[r²SCAN] Na4Pu3HfS8 [R-3m]: field gradient Vzz (Hf) = -1.64 ×10²¹ V/m², field gradient's asymmetry (Hf) = 0.00, quadrupole coupling size (Hf) = 133 MHz, highest NQR line (Hf) = 28.6 MHz
[r²SCAN] Mg2Pt9Sn [P4/mmm]: mean Bader charge (Mg) = 1.66 e, mean Bader charge (Pt) = -0.51 e, mean Bader charge (Sn) = 1.23 e
[r²SCAN] Y3NbPt12 [P4/mmm]: mean Bader basin volume (Y) = 12.2 Å³, mean Bader basin volume (Nb) = 11.6 Å³, mean Bader basin volume (Pt) = 18.4 Å³
[r²SCAN] Ca2Pt4Sn3Sb [P-4m2]: electrons per atom (filled shells, Sb 5s) = 1.7, band centre from the Fermi level (filled shells, Sb 5s) = -10.12 eV, electrons per atom (filled shells, Sb 5p) = 3.5, band centre from the Fermi level (filled shells, Sb 5p) = -4.11 eV
[r²SCAN] Na2PdO3 [C2/m]: elastic constant (C11) = 218 GPa, elastic constant (C12) = 67.2 GPa, elastic constant (C13) = 59.5 GPa, elastic constant (C22) = 219 GPa, elastic constant (C23) = 59.8 GPa, elastic constant (C33) = 163 GPa
[r²SCAN] Sc2MnB6 [Pbam]: states at the Fermi level per eV per atom of its element (Sc 3d) = 0.21, states at the Fermi level per eV per atom of its element (Mn 3d) = 0.46, states at the Fermi level per eV per atom of its element (B 2p) = 0.051
[HSE] C9H11FN6O2 [P-1]: calculated band gap = 4.23 eV
[r²SCAN] cubic strontium stannate, 119Sn nuclear gamma resonance (NGR) spectrum: isomer shift against CaSnO3 or SnO2 (Sn) = -0.08 mm/s, quadrupole splitting (Sn) = 0.00 mm/s
[r2SCAN+rVV10] K2Hg3Si2S8 [C2]: mean Bader basin volume (K) = 20.6 Å³, mean Bader basin volume (Hg) = 24.4 Å³, mean Bader basin volume (Si) = 5.7 Å³, mean Bader basin volume (S) = 30.5 Å³
[r²SCAN] MnRuRh6 [P4/mmm]: quadrupole coupling size (Ru) = 13.3 MHz, highest NQR line (Ru) = 3.83 MHz
[r²SCAN] Sr4Pd3P [Pmm2]: shear modulus = 21.8 GPa, Young's modulus = 55.5 GPa, Poisson ratio = 0.27, density = 5.32 g/cm³, hydrostatic bulk modulus = 40.1 GPa, universal anisotropy index = 0.22
[r²SCAN] Mo3Mn8Ru [P3m1]: field gradient Vzz (Ru) = -1.40 ×10²¹ V/m², field gradient's asymmetry (Ru) = 0.15, quadrupole coupling size (Ru) = 15.5 MHz, highest NQR line (Ru) = 4.64 MHz